## CsK2RbAu2P2 (Pm), +1% biaxial strain in the (001) plane
PBEsol results
lowest optical-branch frequency at the BZ center (negative for an imaginary mode): 37.58 1/cm

## Zr2MoAu (No. 225), +3% equibiaxial strain in (001), other strain components zero
EAM (force field) results
remark: without LO-TO splitting
ω_max(Γ): 185 1/cm